Relaxed structures from a DFT study of Zn on Hf's site near the interface of amorphous HfO2 on amorphous InGa3Zn2O8

They can include metastable forms and reference structures, such as a clean host or a free molecule. Learned potentials proposed many of the starting structures, and made any amorphous part.

A periodic cell (Ga30Hf39In10O160Zn21, charge +1, net moment 1 μB), relaxed in r2SCAN:
260
Lattice="11 0 0 0 11 0 0 0 25.96" pbc="T T T"
Ga 0.833 4.889 0.148
O 8.828 9.159 0.341
O 0.644 1.32 0.418
O 6.077 8.782 0.403
Ga 1.819 9.379 0.563
O 4.139 0.022 0.67
O 4.524 5.755 0.734
Zn 4.729 1.897 0.879
O 0.316 8.271 0.868
O 3.398 8.413 0.886
O 10.202 5.967 0.975
In 9.78 2.333 1.085
O 1.778 5.538 1.642
Zn 7.283 1.005 1.678
O 7.194 5.722 1.653
Zn 6.967 7.702 1.851
Ga 4.762 9.688 1.871
O 1.201 10.379 2.029
Ga 1.436 1.318 2.148
O 3.155 2.092 2.149
Zn 5.68 4.489 2.104
In 10.013 9.683 2.122
O 6.075 2.495 2.291
Ga 0.476 6.788 2.257
O 9.353 0.69 2.434
O 0.554 3.008 2.435
In 3.466 6.741 2.429
O 8.82 3.588 2.5
Ga 8.887 5.481 2.529
O 8.789 7.932 2.513
O 6.303 10.655 2.642
Zn 2.602 3.878 2.695
O 5.222 7.934 2.897
O 1.726 7.883 3.093
O 4.225 4.892 3.375
O 3.693 10.185 3.417
O 10.559 5.768 3.533
Zn 4.009 1.093 3.648
Zn 7.551 2.786 3.707
Ga 1.883 9.691 3.723
Ga 0.182 4.069 3.937
O 1.257 0.726 4.084
O 10.165 9.632 4.247
O 8.128 5.939 4.262
Ga 6.785 10.574 4.404
In 10.118 0.796 4.529
O 1.902 4.297 4.563
In 8.885 7.89 4.612
Ga 5.356 7.821 4.755
O 8.02 0.961 4.888
O 3.429 6.882 4.895
O 6.986 8.829 4.88
O 10.225 2.957 5.043
O 6.567 3.514 5.12
O 3.672 2.017 5.234
Ga 3.489 5.031 5.185
O 1.717 9.319 5.546
Ga 7.179 5.137 5.577
O 5.844 6.364 5.744
O 5.822 0.252 5.832
In 1.928 1.27 6.052
Zn 5.048 2.865 6.212
Ga 2.743 7.973 6.196
O 4.542 8.644 6.388
O 10.868 0.351 6.547
O 9.752 7.84 6.48
Zn 10.974 9.341 6.463
Ga 7.444 1.054 6.729
Ga 10.426 3.368 6.835
O 4.054 4.491 6.865
Ga 4.756 10.371 7.041
O 1.079 2.695 7.31
O 7.937 5.149 7.278
O 10.526 5.116 7.322
O 3.058 0.023 7.384
Zn 5.663 7.206 7.435
O 6.317 2.259 7.564
O 9.088 2.264 7.569
Ga 9.126 6.571 7.654
O 1.998 7.403 7.748
O 8.344 10.694 7.7
Ga 9.947 0.551 8.207
O 7.41 7.609 8.236
Zn 0.916 5.837 8.328
O 5.824 10.411 8.515
O 0.369 9.832 8.617
In 7.691 3.559 8.675
Ga 4.204 4.642 8.804
Ga 7.447 9.399 8.822
O 4.538 6.628 8.898
Ga 2.189 10.323 8.87
Zn 1.765 2.651 9.03
Zn 5.471 1.467 9.165
O 3.775 2.838 9.153
O 10.204 6.886 9.23
Ga 2.847 7.372 9.47
O 3.464 9.164 9.547
O 6.018 4.598 9.592
O 2.369 5.445 9.628
O 1.946 0.76 9.952
O 9.9 0.988 10.029
Ga 10.716 8.695 9.982
O 7.162 2.025 10.089
O 8.934 9.328 10.107
In 6.327 6.624 10.192
O 8.86 4.155 10.445
O 6.409 8.834 10.459
O 1.336 7.855 10.597
Ga 9.551 5.869 10.698
Ga 4.833 9.842 10.7
O 4.835 0.658 10.769
O 1.13 3.126 10.766
Ga 8.306 0.917 11.011
Zn 0.487 0.449 11.131
In 3.324 1.974 11.195
O 8.143 6.863 11.192
Ga 1.849 4.777 11.442
Zn 7.201 3.466 11.534
O 3.559 4.005 11.695
O 10.978 5.321 11.694
Ga 7.942 8.808 11.676
O 5.077 6.68 11.867
O 0.076 9.614 11.853
In 10.253 3.152 12.013
O 7.687 10.674 12.21
O 4.477 9.328 12.404
O 8.336 2.102 12.496
Ga 4.736 5.06 12.533
Ga 1.131 8.057 12.489
O 10.968 1.301 12.805
O 2.115 6.339 12.825
O 2.806 0.937 12.923
O 6.264 4.155 12.982
Zn 5.693 8.043 13.199
O 1.298 3.74 13.316
O 10.586 7.414 13.398
O 7.59 8.25 13.379
Zn 10.374 10.423 13.463
Zn 3.441 10.222 13.64
O 9.713 4.209 13.815
Hf 0.255 5.534 13.871
Hf 7.412 0.822 14.077
Hf 1.542 1.948 14.08
O 2.087 8.632 14.073
O 4.316 5.254 14.384
Zn 8.923 7.459 14.522
O 5.722 2.054 14.7
Hf 3.18 6.936 14.705
O 8.928 10.701 14.725
Hf 5.78 4.049 15.042
O 4.923 7.954 14.981
O 0.556 10.851 15.051
O 8.446 2.158 15.333
O 6.119 10.633 15.259
O 1.674 5.674 15.37
O 3.005 2.434 15.482
O 3.312 10.572 15.539
O 7.365 5.091 15.61
O 10.09 5.971 15.618
O 0.347 2.279 15.714
Hf 9.169 4.091 15.816
Hf 9.939 0.885 16.09
Hf 4.593 1.01 16.087
O 7.978 7.929 16.152
Hf 1.566 9.491 16.157
Hf 6.173 8.883 16.413
O 2.701 7.689 16.603
O 10.997 8.135 16.726
O 5.433 3.993 17.044
Hf 1.823 3.03 17.119
O 10.973 4.16 17.08
Hf 0.701 6.238 17.079
O 10.137 10.407 17.476
O 5.926 1.222 17.594
O 5.509 7.19 17.552
O 8.466 4.3 17.732
Hf 9.133 8.528 17.733
Hf 6.876 5.628 17.819
O 3.492 1.925 17.873
O 9.525 1.862 17.866
O 4.959 9.709 17.936
O 7.503 9.742 17.885
O 2.154 10.12 17.904
O 2.198 4.848 18.017
Hf 3.715 8.075 18.418
O 1.045 1.806 18.518
O 8.265 6.894 18.695
Hf 5.261 2.859 18.786
Hf 10.081 3.678 18.912
O 10.777 5.817 18.926
O 1.681 7.531 18.983
Hf 10.088 0.435 19.229
Hf 6.406 10.967 19.198
Hf 2.663 0.555 19.292
O 6.159 4.735 19.47
O 10.154 8.544 19.6
O 3.863 6.452 19.662
O 6.91 2.097 19.757
Hf 1.785 5.625 19.921
O 4.609 0.968 19.974
O 3.263 9.41 20.096
O 8.371 10.829 20.104
O 0.793 10.825 20.179
O 8.884 4.586 20.269
O 9.871 2.1 20.413
O 4.175 3.498 20.425
O 0.731 3.922 20.353
Hf 9.481 6.575 20.465
Hf 1.044 8.803 20.486
O 6.147 9.801 20.941
O 2.337 1.661 21.109
Hf 7.557 3.359 21.179
Hf 4.731 5.37 21.201
O 0.443 6.852 21.267
O 8.068 7.774 21.347
Hf 0.514 2.274 21.553
O 2.671 5.657 21.755
Hf 4.395 9.108 21.846
Hf 8.111 9.775 21.833
O 10.264 9.542 21.943
Hf 4.157 2.078 21.988
O 6.63 4.974 22.009
O 5.293 7.236 22.018
O 2.269 8.541 22.21
O 6.17 2.254 22.448
O 4.198 0.021 22.503
O 9.169 5.783 22.457
O 8.707 2.894 22.791
O 4.218 4.038 22.919
Hf 7.259 6.715 22.913
Hf 1.641 6.808 23.082
O 0.436 0.932 23.222
O 0.439 3.482 23.152
O 8.009 0.185 23.327
Zn 0.482 10.062 23.498
O 7.187 8.726 23.554
Hf 9.639 4.4 23.84
O 0.358 8.224 23.948
O 3.127 1.769 24.016
O 4.367 8.984 24.022
Hf 7.195 2.063 24.19
O 3.111 6.457 24.449
O 0.282 5.86 24.53
O 5.83 6.063 24.507
Hf 3.897 10.926 24.539
Hf 1.221 2.171 24.662
O 8.464 6.482 24.722
O 5.901 0.438 24.775
Hf 4.131 4.496 24.823
O 1.955 10.278 24.943
O 8.062 3.765 25.01
O 9.494 9.53 25.023
Hf 7.386 10.08 24.985
Hf 4.644 7.505 25.341
Hf 10.097 7.465 25.315
O 5.438 3.082 25.434
O 2.299 3.858 25.451
O 10.645 3.522 25.555
Zn 7.19 5.288 25.748
O 8.139 1.084 25.928

A periodic cell (Ga30Hf39In10O160Zn21, charge +2), relaxed in r2SCAN:
260
Lattice="11 0 0 0 11 0 0 0 25.96" pbc="T T T"
Ga 0.834 4.884 0.153
O 8.829 9.144 0.339
O 0.634 1.322 0.424
O 6.072 8.791 0.412
Ga 1.803 9.375 0.551
O 4.151 0.026 0.659
O 4.525 5.753 0.733
Zn 4.72 1.907 0.864
O 0.307 8.268 0.892
O 3.389 8.418 0.874
O 10.2 5.963 0.979
In 9.77 2.327 1.081
O 1.776 5.536 1.648
O 7.194 5.719 1.645
Zn 7.271 1.002 1.693
Zn 6.959 7.694 1.849
Ga 4.766 9.687 1.867
O 1.201 10.377 2.026
O 3.148 2.097 2.138
Zn 5.67 4.493 2.09
In 10.007 9.675 2.132
Ga 1.431 1.32 2.151
O 6.044 2.489 2.316
Ga 0.475 6.785 2.267
O 9.35 0.681 2.436
O 0.549 3.013 2.44
In 3.464 6.741 2.416
O 8.802 3.574 2.496
Ga 8.884 5.465 2.522
O 8.777 7.932 2.517
Zn 2.602 3.879 2.702
O 6.289 10.666 2.669
O 5.214 7.931 2.896
O 1.732 7.878 3.102
O 4.226 4.898 3.383
O 3.702 10.199 3.407
O 10.549 5.766 3.538
Zn 4.06 1.116 3.61
Zn 7.535 2.785 3.711
Ga 1.906 9.692 3.705
Ga 0.187 4.071 3.945
O 1.243 0.727 4.076
O 8.11 5.915 4.255
O 10.141 9.625 4.269
Ga 6.781 10.567 4.43
In 10.109 0.807 4.514
O 1.907 4.296 4.575
In 8.858 7.868 4.607
Ga 5.34 7.811 4.755
O 8.016 0.961 4.891
O 3.43 6.894 4.91
O 6.969 8.817 4.891
O 10.221 2.959 5.044
O 3.687 1.983 5.226
O 6.591 3.476 5.173
Ga 3.492 5.043 5.191
O 1.73 9.342 5.536
Ga 7.172 5.125 5.584
O 5.831 6.347 5.743
O 5.849 0.243 5.885
In 1.931 1.247 6.032
Zn 5.034 2.852 6.218
Ga 2.741 7.992 6.202
O 4.544 8.649 6.411
Zn 10.939 9.345 6.35
O 10.851 0.341 6.536
O 9.749 7.822 6.468
Ga 7.468 1.088 6.734
Ga 10.427 3.344 6.837
O 4.046 4.478 6.875
Ga 4.757 10.374 7.069
O 1.079 2.664 7.308
O 10.519 5.089 7.342
O 7.928 5.154 7.287
O 3.059 0.03 7.396
Zn 5.664 7.201 7.428
O 9.068 2.249 7.563
O 6.297 2.257 7.597
Ga 9.133 6.561 7.65
O 1.994 7.406 7.749
O 8.319 10.696 7.717
Ga 9.957 0.503 8.209
O 7.405 7.608 8.238
Zn 0.925 5.828 8.308
O 0.353 9.85 8.628
O 5.78 10.413 8.595
In 7.699 3.566 8.68
Ga 4.205 4.643 8.808
Ga 7.454 9.394 8.825
O 4.545 6.63 8.903
Ga 2.175 10.322 8.866
Zn 1.77 2.625 9.021
Zn 5.46 1.507 9.189
O 3.793 2.822 9.167
O 10.203 6.878 9.229
Ga 2.848 7.368 9.464
O 6.021 4.595 9.606
O 2.379 5.436 9.613
O 3.45 9.165 9.553
O 1.955 0.751 9.964
O 9.898 0.992 10.023
Ga 10.723 8.681 9.97
O 7.153 2.022 10.101
O 8.945 9.321 10.098
In 6.336 6.623 10.187
O 8.861 4.146 10.449
O 6.429 8.821 10.465
O 1.336 7.841 10.593
Ga 4.867 9.864 10.617
Ga 9.559 5.86 10.697
O 4.843 0.69 10.789
O 1.172 3.118 10.767
Ga 8.315 0.911 11.012
Zn 0.479 0.426 11.12
In 3.295 1.991 11.22
O 8.152 6.857 11.201
Ga 1.862 4.787 11.433
Zn 7.206 3.472 11.546
O 3.575 4.028 11.686
O 10.987 5.302 11.685
Ga 7.971 8.805 11.665
O 5.076 6.713 11.869
O 0.066 9.599 11.852
In 10.269 3.144 12.016
O 7.711 10.659 12.212
O 4.547 9.409 12.375
O 8.332 2.098 12.491
Ga 4.74 5.083 12.542
Ga 1.125 8.05 12.484
O 10.97 1.292 12.791
O 2.115 6.331 12.82
O 2.815 0.925 12.934
O 6.269 4.178 12.98
Zn 5.695 8.073 13.17
O 1.298 3.718 13.319
O 10.583 7.398 13.393
O 7.595 8.225 13.368
Zn 10.371 10.424 13.46
Zn 3.45 10.215 13.633
O 9.714 4.2 13.812
Hf 0.262 5.516 13.87
O 2.107 8.637 14.041
Hf 7.407 0.821 14.085
Hf 1.536 1.925 14.098
O 4.319 5.265 14.388
Zn 8.944 7.448 14.543
O 5.719 2.057 14.698
Hf 3.178 6.94 14.707
O 8.927 10.695 14.724
O 4.924 7.974 14.944
Hf 5.781 4.051 15.047
O 0.564 10.864 15.04
O 8.438 2.153 15.329
O 6.118 10.632 15.25
O 1.674 5.675 15.369
O 2.997 2.427 15.486
O 3.315 10.567 15.527
O 7.368 5.09 15.606
O 10.087 5.968 15.611
O 0.334 2.285 15.717
Hf 9.169 4.083 15.82
Hf 9.935 0.884 16.091
Hf 4.591 1.012 16.091
O 7.978 7.939 16.139
Hf 1.563 9.499 16.16
Hf 6.169 8.886 16.416
O 2.699 7.701 16.595
O 10.995 8.137 16.707
O 5.429 3.99 17.04
Hf 1.821 3.036 17.125
O 10.972 4.169 17.076
Hf 0.7 6.242 17.08
O 5.497 7.191 17.528
O 10.146 10.411 17.474
O 5.921 1.217 17.595
O 8.462 4.303 17.73
Hf 9.137 8.534 17.736
Hf 6.869 5.63 17.817
O 3.489 1.928 17.876
O 9.521 1.87 17.858
O 4.957 9.709 17.929
O 7.502 9.742 17.881
O 2.157 10.136 17.893
O 2.195 4.857 18.017
Hf 3.702 8.087 18.424
O 1.038 1.817 18.522
O 8.252 6.897 18.686
Hf 5.261 2.857 18.788
Hf 10.082 3.683 18.912
O 10.774 5.821 18.919
O 1.675 7.545 18.988
Hf 10.091 0.449 19.226
Hf 6.413 10.965 19.216
Hf 2.664 0.558 19.301
O 6.15 4.741 19.464
O 10.15 8.526 19.576
O 3.863 6.463 19.658
O 6.912 2.096 19.759
Hf 1.783 5.639 19.922
O 4.611 0.971 19.977
O 3.262 9.424 20.092
O 8.382 10.83 20.103
O 0.79 10.831 20.175
O 8.873 4.593 20.258
O 9.867 2.111 20.413
O 4.177 3.499 20.425
O 0.724 3.935 20.354
Hf 9.479 6.58 20.453
Hf 1.011 8.815 20.506
O 6.152 9.799 20.934
O 2.336 1.668 21.11
Hf 7.561 3.354 21.186
Hf 4.734 5.371 21.198
O 0.433 6.856 21.277
O 8.085 7.787 21.348
Hf 0.514 2.285 21.555
O 2.677 5.661 21.748
Hf 4.409 9.116 21.832
Hf 8.193 9.785 21.851
Hf 4.158 2.084 21.99
O 6.632 4.975 22.003
O 5.3 7.237 22.015
O 10.264 9.565 21.999
O 2.265 8.541 22.202
O 9.166 5.774 22.435
O 4.2 0.027 22.498
O 6.172 2.259 22.451
O 8.709 2.9 22.797
O 4.221 4.044 22.917
Hf 7.255 6.722 22.903
Hf 1.647 6.812 23.087
O 0.432 0.944 23.224
O 0.442 3.484 23.157
O 8.018 0.2 23.34
Zn 0.463 10.062 23.502
O 7.209 8.727 23.56
Hf 9.636 4.407 23.85
O 3.133 1.776 24.015
O 0.433 8.224 24.028
O 4.364 8.986 24.015
Hf 7.197 2.064 24.194
O 3.121 6.449 24.447
O 0.282 5.85 24.527
O 5.841 6.074 24.509
Hf 3.897 10.927 24.528
Hf 1.224 2.17 24.668
O 8.491 6.452 24.697
O 5.899 0.436 24.764
Hf 4.128 4.498 24.822
O 1.94 10.312 24.946
O 8.071 3.755 25.026
O 9.497 9.525 25.023
Hf 7.389 10.079 24.99
Hf 4.644 7.51 25.335
Hf 10.108 7.46 25.324
O 5.444 3.089 25.437
O 2.301 3.857 25.456
O 10.647 3.519 25.557
Zn 7.193 5.286 25.74
O 8.124 1.079 25.944

A periodic cell (Ga30Hf39In10O160Zn21, charge +1, net moment 1 μB), relaxed in r2SCAN:
260
Lattice="11 0 0 0 11 0 0 0 25.96" pbc="T T T"
Ga 0.814 4.894 0.163
O 6.152 8.77 0.35
O 0.612 1.318 0.393
O 4.521 5.776 0.742
Ga 1.857 9.329 0.656
O 4.154 0.034 0.76
Zn 4.743 1.91 0.932
O 0.375 8.203 0.933
O 10.205 5.941 0.986
O 3.458 8.41 0.954
In 9.752 2.343 1.067
Zn 7.266 1.008 1.683
O 1.785 5.535 1.657
O 7.19 5.727 1.65
Zn 6.961 7.716 1.832
In 9.934 9.726 1.902
Ga 4.701 9.718 1.984
O 1.171 10.395 2.023
Ga 1.424 1.316 2.11
Zn 5.688 4.495 2.118
O 3.141 2.096 2.171
O 6.115 2.525 2.285
Ga 0.505 6.786 2.298
O 9.309 0.703 2.425
O 0.545 3.002 2.416
O 8.784 7.98 2.409
O 8.843 3.599 2.523
Ga 8.882 5.479 2.522
In 3.484 6.743 2.475
Zn 2.591 3.886 2.691
O 6.286 10.655 2.658
O 5.246 7.96 2.919
O 1.75 7.875 3.138
O 4.227 4.88 3.384
O 10.551 5.774 3.543
O 3.601 10.162 3.487
Zn 3.867 1.057 3.708
Zn 7.573 2.78 3.716
Ga 1.714 9.685 3.764
Ga 0.164 4.052 3.92
O 1.259 0.74 4.099
O 10.315 9.605 4.056
O 8.125 6.006 4.233
Ga 6.793 10.581 4.409
In 10.127 0.742 4.499
In 8.98 7.938 4.527
O 1.883 4.301 4.558
Ga 5.421 7.836 4.769
O 8.04 0.949 4.896
O 3.45 6.866 4.908
O 7.057 8.843 4.875
O 10.228 2.934 5.037
O 6.599 3.533 5.126
Ga 3.47 5.02 5.191
O 3.647 2.032 5.277
Ga 7.213 5.166 5.558
O 1.695 9.315 5.602
O 5.824 0.261 5.83
O 5.868 6.372 5.756
In 1.904 1.253 6.082
Zn 5.061 2.884 6.195
Ga 2.765 7.976 6.183
O 9.756 7.867 6.449
O 4.568 8.652 6.38
O 10.843 0.319 6.548
Zn 0.028 9.303 6.63
Ga 7.438 1.064 6.726
Ga 10.425 3.387 6.816
O 4.053 4.495 6.871
Ga 4.762 10.378 7.04
O 1.043 2.665 7.341
O 10.55 5.138 7.285
O 7.964 5.161 7.264
O 3.067 0.022 7.402
Zn 5.671 7.208 7.444
O 6.313 2.27 7.561
O 9.081 2.29 7.558
Ga 9.138 6.594 7.628
O 2.022 7.407 7.748
O 8.334 10.718 7.715
Ga 9.926 0.608 8.191
O 7.422 7.618 8.236
Zn 0.933 5.841 8.313
O 5.823 10.415 8.519
O 0.41 9.809 8.638
In 7.688 3.575 8.666
Ga 4.207 4.644 8.805
Ga 7.452 9.408 8.823
O 4.547 6.63 8.904
Ga 2.22 10.322 8.897
Zn 1.774 2.655 9.042
Zn 5.473 1.471 9.164
O 3.779 2.841 9.165
O 10.217 6.89 9.214
Ga 2.856 7.37 9.477
O 6.024 4.604 9.594
O 2.375 5.442 9.628
O 3.481 9.158 9.576
O 1.96 0.761 9.97
O 9.905 0.994 10.02
Ga 10.728 8.69 9.998
O 7.169 2.034 10.081
O 8.948 9.33 10.105
In 6.336 6.63 10.196
O 8.868 4.159 10.435
O 6.42 8.839 10.462
O 1.345 7.843 10.61
Ga 9.563 5.87 10.682
Ga 4.849 9.85 10.717
O 4.85 0.666 10.777
O 1.129 3.127 10.775
Ga 8.309 0.927 11.006
Zn 0.484 0.45 11.124
In 3.335 1.973 11.21
O 8.158 6.865 11.185
Ga 1.85 4.777 11.444
Zn 7.203 3.474 11.527
O 3.559 4.006 11.706
O 10.983 5.33 11.695
Ga 7.957 8.812 11.671
O 5.078 6.687 11.867
O 0.086 9.613 11.856
In 10.252 3.16 12.014
O 7.699 10.679 12.206
O 4.502 9.348 12.426
O 8.336 2.109 12.493
Ga 4.739 5.066 12.536
Ga 1.143 8.056 12.498
O 10.962 1.298 12.799
O 2.122 6.337 12.838
O 2.811 0.931 12.936
O 6.274 4.169 12.979
Zn 5.707 8.045 13.198
O 1.293 3.74 13.318
O 10.598 7.416 13.407
O 7.603 8.251 13.369
Zn 10.388 10.419 13.468
Zn 3.442 10.217 13.663
O 9.713 4.215 13.815
Hf 0.261 5.535 13.88
Hf 7.417 0.818 14.073
Hf 1.529 1.942 14.074
O 2.097 8.638 14.079
O 4.327 5.256 14.391
Zn 8.93 7.452 14.512
O 5.726 2.058 14.682
Hf 3.187 6.936 14.708
O 8.938 10.697 14.722
Hf 5.797 4.051 15.039
O 4.932 7.954 14.977
O 0.576 10.863 15.06
O 8.443 2.151 15.333
O 6.121 10.636 15.264
O 1.683 5.669 15.387
O 2.996 2.435 15.466
O 7.379 5.08 15.622
O 10.096 5.962 15.627
O 3.321 10.572 15.575
O 0.319 2.301 15.698
Hf 9.189 4.08 15.821
Hf 9.94 0.882 16.091
Hf 4.588 1.033 16.069
O 7.97 7.925 16.127
Hf 1.569 9.491 16.181
Hf 6.18 8.875 16.406
O 2.73 7.701 16.596
O 0.015 8.127 16.695
O 5.436 3.971 17.044
Hf 1.818 3.049 17.096
O 10.974 4.16 17.094
Hf 0.713 6.232 17.1
O 5.523 7.152 17.538
O 10.147 10.399 17.465
O 5.9 1.212 17.593
O 8.478 4.275 17.738
Hf 9.142 8.522 17.702
Hf 6.887 5.586 17.826
O 9.509 1.839 17.876
O 3.474 1.936 17.857
O 7.51 9.742 17.874
O 2.206 4.831 18.026
O 4.969 9.655 17.972
O 2.108 10.102 17.962
Hf 3.758 7.993 18.416
O 1.037 1.839 18.507
O 8.263 6.882 18.678
Hf 5.235 2.858 18.805
Hf 10.088 3.655 18.931
O 1.7 7.447 18.917
O 10.784 5.78 18.952
Hf 10.012 0.4 19.237
Hf 6.348 10.951 19.169
Hf 2.607 0.611 19.274
O 6.181 4.694 19.485
O 10.197 8.498 19.496
O 3.873 6.376 19.652
O 6.867 2.079 19.775
Hf 1.78 5.584 19.945
O 4.557 0.949 19.951
O 3.244 9.267 20.116
O 8.293 10.816 20.114
O 0.739 10.812 20.185
O 8.882 4.573 20.275
O 9.861 2.067 20.419
O 4.152 3.511 20.448
O 0.732 3.901 20.382
Hf 9.466 6.584 20.438
Hf 1.088 8.772 20.36
O 6.05 9.812 20.965
O 2.319 1.66 21.1
Hf 7.514 3.376 21.176
Hf 4.698 5.386 21.258
O 0.435 6.921 21.262
O 8.031 7.792 21.339
Hf 0.489 2.237 21.582
O 10.096 9.479 21.682
O 2.65 5.769 21.785
Hf 7.907 9.782 21.849
Hf 4.32 9.116 21.894
Hf 4.118 2.092 22.025
O 6.607 4.995 22.027
O 5.257 7.269 22.034
O 2.101 8.718 22.293
O 9.167 5.813 22.435
O 4.178 0.04 22.541
O 6.121 2.282 22.468
O 8.665 2.92 22.788
O 4.162 4.068 22.937
Hf 7.271 6.718 22.93
O 9.877 9.769 22.97
O 0.569 0.913 23.209
O 0.403 3.474 23.151
Hf 1.56 6.852 23.159
O 7.862 0.224 23.368
Zn 0.944 10.031 23.536
O 7.203 8.717 23.603
Hf 9.616 4.422 23.849
O 3.147 1.793 24.055
O 0.352 8.235 24.149
O 4.362 9.015 24.051
Hf 7.152 2.078 24.217
O 0.266 5.82 24.516
O 5.82 6.077 24.508
O 3.087 6.516 24.463
Hf 3.951 10.97 24.611
Hf 1.211 2.198 24.657
O 8.479 6.42 24.716
O 5.899 0.484 24.921
Hf 4.106 4.527 24.853
O 8.062 3.75 25.041
Hf 7.415 10.078 25.053
O 2.083 10.281 25.098
Hf 4.665 7.53 25.363
Hf 10.058 7.469 25.423
O 5.415 3.123 25.463
O 2.288 3.876 25.471
O 10.633 3.526 25.552
Zn 7.16 5.268 25.75
O 8.156 1.098 25.942
O 9.101 9.287 25.887
